Fe3Si2O5(OH)4 (P31m): calculated and measured properties

Density
- experiment: 3.15 g/cm³ (greenalite, calculated from X-ray cell)
- calculated, r²SCAN+U: 3.31 g/cm³